Calculated properties

| Crystal | Symmetry | System | Functional | Remark | Result |
|---|---|---|---|---|---|
| Ni5PtB6 | Cm | - | HISS | - | electronic density of states near the Fermi level (within about 0.4 eV) 0.125 states/eV per atom; E_mix (ref. PtB and NiB, both R-3m) -15.07 meV atom⁻¹ |
| ZnCN2 | I-42d | - | HSE06 | - | theoretical direct band gap 5.297 eV |
| AuSn | Cmcm | - | HSE06 | doubtful: it includes the strain energy of another functional's geometry | E − E(P63/mmc) 54.50 meV atom⁻¹ |
| Zr2S2SeTe | P3m1 | +1% biaxial strain in the (0001) plane | LDA (VWN) | - | electronic density of states near the Fermi level (within about 0.2 eV) 0.260 states/eV per atom |
| NiAs-type TiAs | - | - | r2SCAN | - | intrinsic resistivity at 300 K 34.0 micro-ohm cm |
| Nb5Mo3 | P4/mmm | external pressure of 6 GPa | HSE12s | - | theoretical energy gap 0.00 eV |
| BiPS | P1 | - | r2SCAN+D3(BJ) | doubtful: the cells may differ in a second way, such as a distortion that only some of them made, so their differences needn't come from the stated change | V/N 25.4 Å³ per atom |
| Hg2Cd2Se2TeS | P1 | - | PET-OMat-S+D3(BJ) (machine-learned potential) | - | minimum optical phonon frequency ω_min at the Γ point (imaginary modes negative) 17.72 cm⁻¹ |
| OsPdAs | F-43m | - | optB88-vdW | - | ΔEf 0.31 eV/atom |
| Ga2AlAsSb2 | P3m1 | uniaxial strain ε = +0.75% along [0001] | PET-OMat-S (machine-learned potential) | without LO-TO splitting | highest Γ-point phonon frequency 313 cm⁻¹ |
| KLi2P | R-3m | - | RPA@r2SCAN | - | ΔEf -0.66 eV/atom |
| RhCuAl | P-3m1 | - | HSE06 | - | minimum optical phonon frequency ω_min at the Γ point (imaginary modes negative) 133.2 cm⁻¹ |